We ran r²SCAN on CuAlSeS [Cc, #9] and found that its m* (hole polaron) is 0.94 m_0.
When Ca2CrN3 [P-1, #2] is calculated with r²SCAN, the polaron mass for electrons is 2.5 m_0 and the m* (hole polaron) is 4.1 m_0.
We ran HSE on the Ga-Ga pair (Ga_Ge–Ga_Ge) in Ge and found that its binding energy Eb (Ga_Ge[-1] + Ga_Ge[-1] + 2 h⁺ → (Ga_Ge-Ga_Ge)[0], positive if bound) is -0.27 eV and its binding energy Eb (Ga_Ge[-1] + Ga_Ge[-1] + h⁺ → (Ga_Ge-Ga_Ge)[-1], positive if bound) is -0.32 eV.
When K2CuGa3Se6 [C2/c, #15] (at the r2SCAN+rVV10 geometry) is calculated with G0W0 from r2SCAN, plus r2SCAN's shift by spin-orbit coupling, the calculated Eg (direct) is 2.68 eV.
We ran r²SCAN on AgPd2AuO4 [P2/m, #10] and found that its EFG Vzz (Au) is -26.8 ×10²¹ V/m², its Au quadrupolar asymmetry parameter ηQ is 0.36, its size of the Au NMR quadrupolar coupling CQ is 355 MHz and its highest pure quadrupole resonance frequency of gold is 181 MHz.
When La6Pb2C [Fm-3m, #225] is calculated with r²SCAN, the EFG Vzz (La) is -8.24 ×10²¹ V/m², the La quadrupolar asymmetry parameter ηQ is 0.02, the size of the La NMR quadrupolar coupling CQ is 41.0 MHz, the highest pure quadrupole resonance frequency of lanthanum is 8.79 MHz, the EFG Vzz (C) is -0.10 ×10²¹ V/m² and the C quadrupolar asymmetry parameter ηQ is 0.00.
We ran r2SCAN+U on Ni2GaO4 [Fd-3m, #227] and found that its plasmonic figure of merit −ε′/ε″ at 633 nm is 0.79, its solar energy absorption of an opaque layer is 67 % and its luminous transmittance T_lum for a 10 nm thin film is 89 %.
When the 193Ir Mössbauer spectrum of Ta5Nb4Ir [P4/mmm, #123] is calculated with r²SCAN, the Mössbauer quadrupole splitting of iridium is -4.80 mm/s, the EFG Vzz (Ir) is -31.2 ×10²¹ V/m² and the Ir quadrupolar asymmetry parameter ηQ is 0.00.
When Cc BiScO3(010) on Fddd Ag2SeO4(011) is calculated with r2SCAN+rVV10, the interfacial work of separation is 0.83 J m⁻² and the interface dipole Δ is -0.87 eV.
When MnAl2 [P4/mmm, #123] is calculated with r2SCAN + spin-orbit coupling, the magnetocrystalline anisotropy energy per unit volume is -0.13 MJ/m³ and the magnetic anisotropy ΔE is -0.040 meV per magnetic atom.
When BaSrAl [Cmcm, #63] is calculated with r²SCAN, the EFG Vzz (Ba) is 5.53 ×10²¹ V/m², the Ba quadrupolar asymmetry parameter ηQ is 0.72, the size of the Ba NMR quadrupolar coupling CQ is 31.6 MHz, the highest pure quadrupole resonance frequency of barium is 17.1 MHz, the EFG Vzz (Sr) is -2.24 ×10²¹ V/m² and the Sr quadrupolar asymmetry parameter ηQ is 0.06.
We ran HSE06 + spin-orbit coupling on holes in Ba2LuBiO6 [R-3, #148] and found that its (PF/τ)_max (300 K) is 47 ×10¹⁰ W/(m K² s), its (PF/τ)_max (600 K) is 78 ×10¹⁰ W/(m K² s) and its (PF/τ)_max (900 K) is 89 ×10¹⁰ W/(m K² s).